Calculated properties

[GLLB-SC] Mg₃SeTe₂ (I4̄m2, no. 119): harmonic mean of the directional hole effective masses = 0.565 m₀
[BLYP] ordered LiMg₀.₅Zn₀.₅As (P4̄m2, no. 115) (remark: without LO-TO splitting): highest phonon wavenumber at q = 0 (without LO–TO splitting) = 391 1/cm